Computed values

We ran r²SCAN on AgYBaS$_3$ (Cmcm, orthorhombic) and found that its F$_{vib}$(50 K) is 29 meV atom⁻¹, its F$_{vib}$(100 K) is 24 meV atom⁻¹, its F$_{vib}$(200 K) is 3 meV atom⁻¹, its F$_{vib}$(298 K) is -29 meV atom⁻¹, its F$_{vib}$(600 K) is -171 meV atom⁻¹ and its F$_{vib}$(1000 K) is -419 meV atom⁻¹.
We ran r²SCAN on Pd$_3$NiS$_4$ (P4$_2$/m, tetragonal) and found that its mean force-constant self-term for Ni is 204 N/m, its mean force-constant self-term for Pd is 181 N/m and its mean force-constant self-term for S is 205 N/m.